DFT results

Formula  Space group  Functional  Wave-like tunneling fraction of the lattice thermal conductivity at room temperature calculated with r2SCAN [%]  κ$_L$,max/κ$_L$,min at room temperature (r2SCAN, BTE)  r2SCAN BTE phonon thermal conductivity κ$_{ph}$ in the direction of poorest heat conduction at room temperature [W/(m·K)]  Mean relative phonon linewidth at room temperature (r2SCAN) [%]  Lattice thermal conductivity (κ$_{xx}$ + κ$_{yy}$ + κ$_{zz}$)/3 at room temperature (r2SCAN, BTE) [W/(m·K)]
Li$_8$TiO$_6$  P6$_3$cm, no. 185  Boltzmann equation in r2SCAN  12.9  1.01  6.25  2.8  6.28